With r²SCAN+rVV10, we obtain for BiTeS4 (C2) a ρ of 5.17 g cm⁻³, a formation energy with respect to competing phases of 38 meV atom⁻¹ and a cohesive energy of the solid of 3.04 eV per atom.

Calculations on SrInAlO4 (P4_122) with r²SCAN yield a ρ of 5.36 g cm⁻³, a formation energy with respect to competing phases of 261 meV atom⁻¹ and a cohesive energy of the solid of 5.26 eV per atom.

With r²SCAN, we obtain for GeRu2O6 (Immm) a ρ of 7.53 g cm⁻³, a formation energy with respect to competing phases of 272 meV atom⁻¹ and a cohesive energy of the solid of 4.85 eV per atom.

Calculations on AgBiTe2 (R-3m) with r²SCAN+rVV10 yield a ρ of 8.18 g cm⁻³, a cohesive energy of the solid of 2.87 eV per atom and a density of states at the Fermi level of 0.036 per eV per atom. As measured, AgBiTe2 (room-temperature phase, hexagonal) has a density of 8.3 g/cm³ (298 K, not thermodynamically stable, X-ray).

With r²SCAN, we obtain for Mg3O2 (P-3m1) a ρ of 2.98 g cm⁻³.

With r²SCAN, we obtain for AuRhO2 (R-3m) a ρ of 10.85 g cm⁻³, a formation energy with respect to competing phases of 57 meV atom⁻¹ and a cohesive energy of the solid of 4.30 eV per atom.

With r²SCAN, we obtain for Ca5CAs2 (P-62m) a ρ of 2.72 g cm⁻³, a formation energy with respect to competing phases of 117 meV atom⁻¹, a cohesive energy of the solid of 3.79 eV per atom and a density of states at the Fermi level of 0.12 per eV per atom.

Calculations on NbCuSiSb (Cmcm) with r²SCAN+rVV10 yield a ρ of 7.10 g cm⁻³, a formation energy with respect to competing phases of 131 meV atom⁻¹, a cohesive energy of the solid of 4.90 eV per atom and a density of states at the Fermi level of 0.34 per eV per atom.

Calculations on NiNb2N4 (C2/c) with r²SCAN yield a ρ of 6.10 g cm⁻³, a formation energy with respect to competing phases of 148 meV atom⁻¹ and a cohesive energy of the solid of 5.91 eV per atom.

Calculations on Sc2S3 (R-3c) with r²SCAN+rVV10 yield a ρ of 2.94 g cm⁻³ and a cohesive energy of the solid of 5.71 eV per atom. Measurements on Sc2S3 (Fddd) find a density of 2.91 g/cm³ and a cohesive energy of 5.71 eV per atom (heats of formation).

With r²SCAN, we obtain for HoNiPb5 (P2_1/m) a ρ of 11.18 g cm⁻³, a formation energy with respect to competing phases of 131 meV atom⁻¹ and a density of states at the Fermi level of 0.50 per eV per atom.

With r²SCAN, we obtain for TiIrCu2 (P4/nmm) a ρ of 11.42 g cm⁻³, a cohesive energy of the solid of 5.30 eV per atom and a density of states at the Fermi level of 0.50 per eV per atom.